According to r2SCAN+U+rVV10, Mo$_2$O$_5$ (molybdenum pentoxide) (Pmmn) (at 300 K) has a cubic anharmonicity of the forces at classical thermal amplitudes as a percentage of the harmonic term of 15, a four-phonon percentage of the total scattering rate of heat-carrying phonons of 7 and a wave-like tunneling share of κ$_L$ in percent of 2.
According to r2SCAN+U, MgMn(CO3)2 (R-3) (at 600 K) has an ω at 50% κ$_{ph}$ accumulation of 107 cm^-1 and an ω at 90% κ$_{ph}$ accumulation of 260 cm^-1.
According to r2SCAN+rVV10, Cu$_2$ZrTe$_3$ (C2/m) has a heat of formation of -0.60 eV/atom.
According to r2SCAN, orthorhombic perovskite strontium zirconate (Pnma) has an electron-phonon contribution to the band gap temperature coefficient at 300 K (fixed lattice) of -0.42 meV/K, a zero-point vibrational correction to the bandgap without lattice expansion of -531 meV and an electron-phonon renormalization of the band gap at 300 K (fixed lattice) of -594 meV.
At the r2SCAN + spin-orbit coupling level, free holes in ZnS (zinc sulfide) (P3m1) shows a Seebeck coefficient S at T = 900 K and doping concentration 1e+18 cm⁻³ of 723 μV K⁻¹, a Seebeck coefficient S at T = 900 K and doping concentration 1e+19 cm⁻³ of 525 μV K⁻¹, a Seebeck coefficient S at T = 900 K and doping concentration 1e+20 cm⁻³ of 330 μV K⁻¹ and a Seebeck coefficient S at T = 900 K and doping concentration 1e+21 cm⁻³ of 151 μV K⁻¹.
According to r2SCAN+U, MnSO$_3$ (manganese sulfite) (R$\bar{3}$) has a vibrational Helmholtz free energy at 50 K of 75 meV per atom, a vibrational Helmholtz free energy at 100 K of 73 meV per atom, a vibrational Helmholtz free energy at 200 K of 63 meV per atom, a vibrational Helmholtz free energy at 298 K of 46 meV per atom, a vibrational Helmholtz free energy at 600 K of -40 meV per atom and a vibrational Helmholtz free energy at 1000 K of -208 meV per atom.
At the r2SCAN + spin-orbit coupling level, Ca$_2$ZnSbN (P4/mmm) (remark: The undoped crystal's own electrons and holes change the coefficient by 10 μV/K or more up to 10²¹ per cm³ at 300 K, up to 10²¹ at 600 K and up to 10²¹ at 900 K, and the second set's often at heavier doping and lower temperature too. Those values hang on the overlap, and on giving electrons and holes the same relaxation time. r2SCAN can close a real gap. HSE06 gives these bands no gap) shows an undoped a-axis Seebeck coefficient at 300 K of -2 μV K⁻¹, an undoped a-axis Seebeck coefficient at 600 K of -7 μV K⁻¹, an undoped a-axis Seebeck coefficient at 900 K of -18 μV K⁻¹, an undoped thermopower at 300 K with ∇T along c of 25 μV K⁻¹, an undoped thermopower at 600 K with ∇T along c of 42 μV K⁻¹ and an undoped thermopower at 900 K with ∇T along c of 47 μV K⁻¹.
According to HSE06 + spin-orbit coupling, ordered Mg$_{0.2}$Hg$_{0.8}$Te (I$\bar{4}$m2) has an undoped a-axis Seebeck coefficient at 300 K of -308 μV K⁻¹, an undoped a-axis Seebeck coefficient at 600 K of -158 μV K⁻¹, an undoped a-axis Seebeck coefficient at 900 K of -115 μV K⁻¹, an undoped thermopower at 300 K with ∇T along c of -311 μV K⁻¹, an undoped thermopower at 600 K with ∇T along c of -182 μV K⁻¹ and an undoped thermopower at 900 K with ∇T along c of -151 μV K⁻¹.